Simulation summary

Calculations on Cl substituting for one Mo atom at a depth of 5.0 Å in Si-terminated tetragonal MoSi2(112) (relaxed Cl position: off-site) with RPBE on rescaled rev-vdW-DF2 geometries (remark: the same calculation in rev-vdW-DF2 missed its lab check on pure metals) yield a substitution energy of Cl for Mo (Cl referenced to gas-phase HCl minus ½ H2, Mo to solid Mo) of 7.05 eV.
With RPBE on rescaled rev-vdW-DF2 geometries, we obtain for Ru-substituted Al3Ta(110) (Al-terminated, one Al → Ru, site depth 1.1 Å) (remark: the same calculation in rev-vdW-DF2 missed its lab check on pure metals) a substitutional energy of Ru at the Al site (μ_Ru and μ_Al from the pure solids) of 0.47 eV and a seg. energy (ref. like site at depth 4.0 Å, negative favors this site) of -0.63 eV.